Calculated properties

Formula	Symmetry	Functional	Remark	Formation enthalpy [eV/atom]	lab value
BaSrMgGa₂Bi₄	Cm	SevenNet-l3i5 (machine-learned potential)	-	-0.45	-
CoPtPdNi5	P4/mmm	DFT-PBEsol	-	0.01	-
Mn₁₄FeGa	Amm2	SevenNet-0 (machine-learned potential)	-	0.03	-
AgInTe2	P21	DFT-r2SCAN	-	-0.34	AgInTe2 (I-42d): formation enthalpy = -123 kJ/mol
Zr₄PSe₅	C2/m	DFT-r2SCAN	-	-1.59	-
SrZn2F6	C2/m	PBEsol+D3(BJ)	doubtful: it includes the strain energy of another functional's geometry	-2.83	-
Mg3Hg2S3Te2	I-4m2	DFT-PBEsol	-	-0.75	-
AgSb₂Te₄	R3̄m	MACE-MPA-0 (machine-learned potential)	doubtful: it includes the strain energy of another functional's geometry	-0.13	-